Formula, Space group, Method, Result
TiPdZn, P4/nmm, DFT-r2SCAN, EFG Vzz (Ti) 2.33 ×10²¹ V/m²; asymmetry parameter of the electric field gradient at Ti 0.00; magnitude of the Ti quadrupole coupling constant 13.9 MHz; highest nuclear quadrupole resonance frequency of titanium 2.98 MHz; EFG Vzz (Pd) -7.40 ×10²¹ V/m²; asymmetry parameter of the electric field gradient at Pd 0.00
MnScInBr6, P312, r²SCAN+U+rVV10, EFG Vzz (Br) -13.3 ×10²¹ V/m²; asymmetry parameter of the electric field gradient at Br 0.17; magnitude of the Br quadrupole coupling constant 99.1 MHz; highest nuclear quadrupole resonance frequency of bromine 49.8 MHz
C18H19N, C2, r²SCAN+rVV10, EFG Vzz (N) -9.66 ×10²¹ V/m²; asymmetry parameter of the electric field gradient at N 0.23; magnitude of the N quadrupole coupling constant 4.77 MHz; highest nuclear quadrupole resonance frequency of nitrogen 3.85 MHz
NbPd5As, P4/mmm, DFT-r2SCAN, EFG Vzz (Nb) 3.34 ×10²¹ V/m²; asymmetry parameter of the electric field gradient at Nb 0.00; magnitude of the Nb quadrupole coupling constant 25.8 MHz; highest nuclear quadrupole resonance frequency of niobium 4.30 MHz; EFG Vzz (As) 6.45 ×10²¹ V/m²; asymmetry parameter of the electric field gradient at As 0.00
ordered Hf2Ge0.5Si0.5, I422, DFT-r2SCAN, EFG Vzz (Hf) -5.67 ×10²¹ V/m²; asymmetry parameter of the electric field gradient at Hf 0.29; magnitude of the Hf quadrupole coupling constant 462 MHz; highest nuclear quadrupole resonance frequency of hafnium 98.2 MHz; EFG Vzz (Ge) 11.4 ×10²¹ V/m²; asymmetry parameter of the electric field gradient at Ge 0.00
ferrous telluride, Cmme, r²SCAN+rVV10, EFG Vzz (Fe) -3.45 ×10²¹ V/m²; asymmetry parameter of the electric field gradient at Fe 0.37; EFG Vzz (Te) -3.20 ×10²¹ V/m²; asymmetry parameter of the electric field gradient at Te 0.34
Ta2Pt3S8, Pbam, DFT-r2SCAN, EFG Vzz (Ta) -16.0 ×10²¹ V/m²; asymmetry parameter of the electric field gradient at Ta 0.71; magnitude of the Ta quadrupole coupling constant 1229 MHz; highest nuclear quadrupole resonance frequency of tantalum 249 MHz
Ba6TeSe5, C2/m, r²SCAN+rVV10, EFG Vzz (Te) -0.24 ×10²¹ V/m²; asymmetry parameter of the electric field gradient at Te 0.05